When Y0.51Zr0.29Lu0.12Ti0.08O1.685 glass is calculated with r2SCAN+rVV10 (remark: a learned potential made the glass), the harmonic heat capacity (500 K) is 0.491 J/(g K) and the harmonic heat capacity (600 K) is 0.505 J/(g K).

When Sb–Se glass (10 at.% Sb and 90 at.% Se) is calculated with r2SCAN+rVV10 (remark: a learned potential made the glass), the harmonic heat capacity (500 K) is 0.295 J/(g K) and the harmonic heat capacity (600 K) is 0.296 J/(g K).

We ran r2SCAN+rVV10 on Si0.81Al0.19O1.905 glass (remark: a learned potential made the glass) and found that its harmonic heat capacity (500 K) is 0.976 J/(g K) and its harmonic heat capacity (600 K) is 1.04 J/(g K).

When amorphous Hf59La24Al17 oxide is calculated with r2SCAN+rVV10 (remark: a learned potential made the glass), the harmonic heat capacity (500 K) is 0.363 J/(g K) and the harmonic heat capacity (600 K) is 0.375 J/(g K).

When Hf0.53Zr0.47O2 glass is calculated with r2SCAN+rVV10 (remark: a learned potential made the glass), the harmonic heat capacity (100 K) is 0.135 J/(g K), the harmonic heat capacity (150 K) is 0.207 J/(g K), the harmonic heat capacity (200 K) is 0.263 J/(g K), the harmonic heat capacity (250 K) is 0.305 J/(g K), the harmonic heat capacity (300 K) is 0.335 J/(g K) and the harmonic heat capacity (400 K) is 0.373 J/(g K).

When C-H glass (22 at.% H, balance C, ρ = 1.854 g/cm³) is calculated with r2SCAN+rVV10 (remark: a learned potential made the glass), the harmonic heat capacity (500 K) is 1.45 J/(g K) and the harmonic heat capacity (600 K) is 1.65 J/(g K).

We ran r2SCAN+rVV10 on Si0.69Ca0.31O1.69 glass (remark: a learned potential made the glass) and found that its harmonic heat capacity (500 K) is 0.928 J/(g K) and its harmonic heat capacity (600 K) is 0.980 J/(g K).

When amorphous Co61Ni29Ta10 is calculated with DFT-r2SCAN (remark: a learned potential made the glass; some cells are partly ordered), the harmonic heat capacity (100 K) is 0.200 J/(g K), the harmonic heat capacity (150 K) is 0.265 J/(g K), the harmonic heat capacity (200 K) is 0.297 J/(g K), the harmonic heat capacity (250 K) is 0.314 J/(g K), the harmonic heat capacity (300 K) is 0.325 J/(g K) and the harmonic heat capacity (400 K) is 0.335 J/(g K).

When Ta0.62Ba0.15Zr0.13Ge0.1O2.16 glass is calculated with r2SCAN+rVV10 (remark: a learned potential made the glass), the harmonic heat capacity (500 K) is 0.373 J/(g K) and the harmonic heat capacity (600 K) is 0.386 J/(g K).

When ZrYHfOxNy glass (Zr:Y:Hf = 70:21:9, O:N = 92:8) is calculated with r2SCAN+rVV10 (remark: a learned potential made the glass), the harmonic heat capacity (100 K) is 0.168 J/(g K), the harmonic heat capacity (150 K) is 0.262 J/(g K), the harmonic heat capacity (200 K) is 0.334 J/(g K), the harmonic heat capacity (250 K) is 0.387 J/(g K), the harmonic heat capacity (300 K) is 0.424 J/(g K) and the harmonic heat capacity (400 K) is 0.471 J/(g K).

When amorphous Fe57B20Hf13Co10 is calculated with DFT-r2SCAN (remark: a learned potential made the glass), the harmonic heat capacity (500 K) is 0.374 J/(g K) and the harmonic heat capacity (600 K) is 0.380 J/(g K).

We ran r2SCAN+rVV10 on SiCaOxNy glass (Si:Ca = 72:28, O:N = 83:17) (remark: a learned potential made the glass) and found that its harmonic heat capacity (100 K) is 0.268 J/(g K), its harmonic heat capacity (150 K) is 0.418 J/(g K), its harmonic heat capacity (200 K) is 0.541 J/(g K), its harmonic heat capacity (250 K) is 0.641 J/(g K), its harmonic heat capacity (300 K) is 0.723 J/(g K) and its harmonic heat capacity (400 K) is 0.845 J/(g K).

When Hf0.52Ba0.32Al0.16O1.6 glass is calculated with r2SCAN+rVV10 (remark: a learned potential made the glass), the harmonic heat capacity (500 K) is 0.350 J/(g K) and the harmonic heat capacity (600 K) is 0.360 J/(g K).

When Si0.41B0.34Ca0.25O1.58 glass is calculated with r2SCAN+rVV10 (remark: a learned potential made the glass), the harmonic heat capacity (100 K) is 0.307 J/(g K), the harmonic heat capacity (150 K) is 0.460 J/(g K), the harmonic heat capacity (200 K) is 0.585 J/(g K), the harmonic heat capacity (250 K) is 0.688 J/(g K), the harmonic heat capacity (300 K) is 0.774 J/(g K) and the harmonic heat capacity (400 K) is 0.906 J/(g K).

We ran r2SCAN+rVV10 on SiCaYOxNy glass (Si:Ca:Y = 66:21:13, O:N = 71:29) (remark: a learned potential made the glass) and found that its harmonic heat capacity (100 K) is 0.237 J/(g K), its harmonic heat capacity (150 K) is 0.373 J/(g K), its harmonic heat capacity (200 K) is 0.485 J/(g K), its harmonic heat capacity (250 K) is 0.576 J/(g K), its harmonic heat capacity (300 K) is 0.650 J/(g K) and its harmonic heat capacity (400 K) is 0.758 J/(g K).

We ran r2SCAN+rVV10 on C-H glass (28 at.% H, balance C, ρ = 2.498 g/cm³) (remark: a learned potential made the glass; the glass is under strong stress) and found that its harmonic heat capacity (500 K) is 1.42 J/(g K) and its harmonic heat capacity (600 K) is 1.66 J/(g K).

We ran r2SCAN+rVV10 on amorphous Hf84Zr16 oxide (remark: a learned potential made the glass) and found that its harmonic heat capacity (100 K) is 0.120 J/(g K), its harmonic heat capacity (150 K) is 0.180 J/(g K), its harmonic heat capacity (200 K) is 0.227 J/(g K), its harmonic heat capacity (250 K) is 0.263 J/(g K), its harmonic heat capacity (300 K) is 0.289 J/(g K) and its harmonic heat capacity (400 K) is 0.322 J/(g K).

When Zr0.71Ta0.19Cu0.1 glass is calculated with DFT-r2SCAN (remark: a learned potential made the glass; some cells are partly ordered), the harmonic heat capacity (500 K) is 0.233 J/(g K) and the harmonic heat capacity (600 K) is 0.234 J/(g K).

When Co0.86Zr0.07B0.07 glass is calculated with DFT-r2SCAN (remark: a learned potential made the glass), the harmonic heat capacity (500 K) is 0.415 J/(g K) and the harmonic heat capacity (600 K) is 0.420 J/(g K).

When In0.31Sn0.27Ga0.23Zn0.19O1.54 glass is calculated with r2SCAN+rVV10 (remark: a learned potential made the glass), the harmonic heat capacity (500 K) is 0.472 J/(g K) and the harmonic heat capacity (600 K) is 0.487 J/(g K).

We ran r2SCAN+rVV10 on Si0.95B0.05O1.975 glass (remark: a learned potential made the glass) and found that its harmonic heat capacity (500 K) is 0.977 J/(g K) and its harmonic heat capacity (600 K) is 1.04 J/(g K).

We ran r2SCAN+rVV10 on amorphous Ti58Hf37Ge5 oxide (remark: a learned potential made the glass) and found that its harmonic heat capacity (100 K) is 0.162 J/(g K), its harmonic heat capacity (150 K) is 0.254 J/(g K), its harmonic heat capacity (200 K) is 0.328 J/(g K), its harmonic heat capacity (250 K) is 0.383 J/(g K), its harmonic heat capacity (300 K) is 0.425 J/(g K) and its harmonic heat capacity (400 K) is 0.478 J/(g K).

We ran r2SCAN+rVV10 on amorphous Al70Hf23Nb7 oxide (remark: a learned potential made the glass) and found that its harmonic heat capacity (100 K) is 0.158 J/(g K), its harmonic heat capacity (150 K) is 0.263 J/(g K), its harmonic heat capacity (200 K) is 0.355 J/(g K), its harmonic heat capacity (250 K) is 0.429 J/(g K), its harmonic heat capacity (300 K) is 0.486 J/(g K) and its harmonic heat capacity (400 K) is 0.564 J/(g K).

We ran r2SCAN+rVV10 on Si0.44Ta0.32Zr0.24O2.16 glass (remark: a learned potential made the glass) and found that its harmonic heat capacity (100 K) is 0.169 J/(g K), its harmonic heat capacity (150 K) is 0.255 J/(g K), its harmonic heat capacity (200 K) is 0.324 J/(g K), its harmonic heat capacity (250 K) is 0.379 J/(g K), its harmonic heat capacity (300 K) is 0.422 J/(g K) and its harmonic heat capacity (400 K) is 0.484 J/(g K).

When Si0.89Ca0.11O1.89 glass is calculated with r2SCAN+rVV10 (remark: a learned potential made the glass), the harmonic heat capacity (500 K) is 0.955 J/(g K) and the harmonic heat capacity (600 K) is 1.02 J/(g K).

When Sb0.4P0.09Se0.51 glass is calculated with r2SCAN+rVV10 (remark: a learned potential made the glass), the harmonic heat capacity (500 K) is 0.267 J/(g K) and the harmonic heat capacity (600 K) is 0.269 J/(g K).

We ran r2SCAN+rVV10 on Ge0.17Te0.63Se0.2 glass (remark: a learned potential made the glass) and found that its harmonic heat capacity (500 K) is 0.227 J/(g K) and its harmonic heat capacity (600 K) is 0.228 J/(g K).

We ran r2SCAN+rVV10 on As0.1Sb0.24Te0.58Se0.08 glass (remark: a learned potential made the glass) and found that its harmonic heat capacity (100 K) is 0.176 J/(g K), its harmonic heat capacity (150 K) is 0.194 J/(g K), its harmonic heat capacity (200 K) is 0.202 J/(g K), its harmonic heat capacity (250 K) is 0.206 J/(g K), its harmonic heat capacity (300 K) is 0.208 J/(g K) and its harmonic heat capacity (400 K) is 0.210 J/(g K).

When As0.29Se0.71 glass is calculated with r2SCAN+rVV10 (remark: a learned potential made the glass), the harmonic heat capacity (100 K) is 0.227 J/(g K), the harmonic heat capacity (150 K) is 0.268 J/(g K), the harmonic heat capacity (200 K) is 0.288 J/(g K), the harmonic heat capacity (250 K) is 0.299 J/(g K), the harmonic heat capacity (300 K) is 0.305 J/(g K) and the harmonic heat capacity (400 K) is 0.312 J/(g K).

When Al0.89La0.11O1.5 glass is calculated with r2SCAN+rVV10 (remark: a learned potential made the glass), the harmonic heat capacity (100 K) is 0.204 J/(g K), the harmonic heat capacity (150 K) is 0.346 J/(g K), the harmonic heat capacity (200 K) is 0.471 J/(g K), the harmonic heat capacity (250 K) is 0.574 J/(g K), the harmonic heat capacity (300 K) is 0.654 J/(g K) and the harmonic heat capacity (400 K) is 0.765 J/(g K).

When Si-H-B glass (24 at.% H and 5 at.% B, balance Si, ρ = 1.995 g/cm³) is calculated with r2SCAN+rVV10 (remark: a learned potential made the glass; the alloy has partly unmixed), the harmonic heat capacity (500 K) is 0.991 J/(g K) and the harmonic heat capacity (600 K) is 1.03 J/(g K).

We ran r2SCAN+rVV10 on SiAlOxNy glass (Si:Al = 70:30, O:N = 65:35) (remark: a learned potential made the glass) and found that its harmonic heat capacity (100 K) is 0.216 J/(g K), its harmonic heat capacity (150 K) is 0.374 J/(g K), its harmonic heat capacity (200 K) is 0.513 J/(g K), its harmonic heat capacity (250 K) is 0.632 J/(g K), its harmonic heat capacity (300 K) is 0.732 J/(g K) and its harmonic heat capacity (400 K) is 0.880 J/(g K).